First-principles data

Q: What does r2SCAN+rVV10 give for the reaction O-H* + AlMe2Cl → O-AlMeCl* + CH4 (first ligand exchange) on hydroxylated (0001) surface of hexagonal La2O3 with 10.0 OH groups per nm² (surface cell area 1.20 nm²)?
A: The d(H–C) at the TS (bond formed) is 1.58 Å, the d(Al–O) at the TS (bond formed) is 1.89 Å, the TS bond length of the O–H bond that is cleaved is 1.10 Å, the TS bond length of the Al–C bond that is cleaved is 2.28 Å and the lower bound on the TS imaginary frequency is 551 1/cm.

Task: estimate the r2SCAN+rVV10 result for the reaction O-H* + Ru(C6H6)(chd) → O-Ru(C6H6)(chd·H)* (Ru(C6H6)(chd) = (benzene)(1,3-cyclohexadiene)ruthenium) on methylated a-SiO2 slab modeling SiOCH, bearing 2.8 Si-CH3 groups and 1.4 OH groups per nm² (1.45 nm² surface unit cell) (remark: one patch of a glass that a learned potential made; the slab may have a lower form).
Answer: dTS(H–C) of the bond formed in the reaction 1.15 Å, dTS(Ru–O) of the bond formed in the reaction 2.85 Å, dTS(O–H) of the bond cleaved in the reaction 1.81 Å, lower limit of the transition-state imaginary frequency 124 1/cm and ZPE correction to the transition-state energy, relative to the separated reactants 0.05 eV

Q: What does r2SCAN+rVV10 give for the reaction O-H* + GaMe3 → O-GaMe2* + CH4 (first ligand exchange) on hydroxylated monoclinic HfO2(001), with 7.6 bridging OH per nm² (1.06 nm² surface cell)?
A: The TS bond length of the new H-C bond is 1.34 Å, the TS bond length of the new Ga-O bond is 1.95 Å, the TS bond length of the scissile O-H bond is 1.30 Å, the TS bond length of the scissile Ga-C bond is 2.23 Å and the TS imaginary frequency (lower bound) is 1044 1/cm.

Task: estimate the r2SCAN+rVV10 result for the reaction RuCp2 → C10H9Ru* + H* (dissociative adsorption) on unpassivated Pt(111) surface (surface cell area 1.07 nm²) (remark: its electronic state is in doubt; the saddle covers only a later part of the step).
Answer: TS bond length of the H–C bond that is cleaved 1.93 Å and lower bound on the TS imaginary frequency 74 1/cm